crystal; case; method; remark; average Mg nearest-neighbor distance [angstrom]; distance of Mg from the ideal lattice position [angstrom]; mean bond distance between the atom to be replaced and its first neighbours in the perfect host crystal [angstrom]
P-4m2 phase of Si3Ge with magnesium substituted for 6.25% of its germanium atoms (7.5×10²⁰ dopants per cm³); ordered alloy at its undoped r2SCAN lattice constants, regularly spaced neutral dopants with local -42m symmetry; DFT (r2SCAN); not checked against measurements; 2.548; 0.00; 2.396